ordered Al₀.₇₅Ga₀.₂₅F₃ [Im-3m] was studied in PBE+D3(BJ) (remark: doubtful: it includes the strain energy of another functional's geometry), where its energy of mixing from AlF3 and GaF3 in the Pm-3m structure equals 9.175 meV/atom.